Computed values

## CaZnSn in P63mc
DFT-r2SCAN results
bulk modulus B: 52 GPa

## SrCaSi2O6 in Fm-3m, no spin
DFT-r2SCAN results
bulk modulus B: 236 GPa